Simulation summary

MgGa (space group Cmcm), Pb substituting for Mg, 1 in 12 | vdW-DF-cx | mean density of states in a window of roughly ±0.4 eV centred on EF: 0.308 states/eV per atom
LaAuAs (space group P63/mmc), Sn substituting for As, 1 in 8 | mBEEF | mean density of states in a window of roughly ±0.4 eV centred on EF: 0.629 states/eV per atom
Ti₃InS₆ (space group R3̄), neutral titanium self-interstitial, calculated in a cell of 40 atoms | r2SCAN meta-GGA | mean density of states in a window of roughly ±0.4 eV centred on EF: 0.458 states/eV per atom
2H-NbSe₂, tantalum substitutional on niobium, 1 out of 8 | DFT-LDA | mean density of states in a window of roughly ±0.4 eV centred on EF: 0.736 states/eV per atom
Pd₁₂Ag₃Cu (space group P4/mmm), neutral vacant palladium site (site 3 of 5), calculated in a cell of 32 atoms | r2SCAN meta-GGA | mean density of states in a window of roughly ±0.4 eV centred on EF: 0.929 states/eV per atom
Zr₄PtCu (space group P4/mmm), cobalt substitutional on platinum, 1 out of 4 | r2SCAN meta-GGA | mean density of states in a window of roughly ±0.4 eV centred on EF: 0.684 states/eV per atom | spin polarization near EF: -2.21 % | total spin moment per cell: 1.076 μB | largest single-site spin moment (m_max): 1.629 μB
Mg₂Sc₃Pd₃ (space group P6₃/mcm), titanium substitutional on scandium, 1 out of 12 | HSE06 hybrid DFT | mean density of states in a window of roughly ±0.4 eV centred on EF: 0.600 states/eV per atom
Pt₃Ag₅ (space group R3̄m), gold substitutional on silver (site 1 of 3), 1 out of 20 | r2SCAN+D3(BJ) | mean density of states in a window of roughly ±0.4 eV centred on EF: 0.380 states/eV per atom
Ni6CuGe (space group P-6m2) | DFT (PBEsol) | mean density of states in a window of roughly ±0.4 eV centred on EF: 1.268 states/eV per atom | spin polarization near EF: -28.18 % | largest single-site spin moment (m_max): 0.293 μB
Mn4CrO8 (space group C2/m), neutral Mn interstitial, 26-atom cell | r2SCAN meta-GGA (remark: not the ground state) | mean density of states in a window of roughly ±0.4 eV centred on EF: 0.221 states/eV per atom | spin polarization near EF: 86.36 % | total spin moment per cell: 43 μB | largest single-site spin moment (m_max): 4.174 μB
L12 Ni₃Sn, zinc substitutional on tin, 1 out of 8 | r2SCAN meta-GGA | mean density of states in a window of roughly ±0.4 eV centred on EF: 0.892 states/eV per atom
ScW₂Al₄ (space group I4/mmm), indium substitutional on aluminum, 1 out of 16 | r2SCAN meta-GGA | mean density of states in a window of roughly ±0.4 eV centred on EF: 0.434 states/eV per atom
Pt₇Ni₂ (space group P3̄1m), cobalt substitutional on nickel, 1 out of 6 | r2SCAN meta-GGA | mean density of states in a window of roughly ±0.4 eV centred on EF: 0.890 states/eV per atom | spin polarization near EF: -27.68 % | total spin moment per cell: 14.01 μB | largest single-site spin moment (m_max): 2.310 μB
NiCu₂Si (space group I4̄m2), neutral vacant nickel site, calculated in a cell of 32 atoms | r2SCAN meta-GGA | mean density of states in a window of roughly ±0.4 eV centred on EF: 0.387 states/eV per atom
SnSTe (space group R3m), neutral tin antisite on the tellurium site (3-fold site), calculated in a cell of 24 atoms | v2-sregTM | mean density of states in a window of roughly ±0.4 eV centred on EF: 0.351 states/eV per atom
SrY2S3 (space group P-3m1), P substituting for S (next to 6 Y), 1 in 12 | HSE12s | mean density of states in a window of roughly ±0.4 eV centred on EF: 0.249 states/eV per atom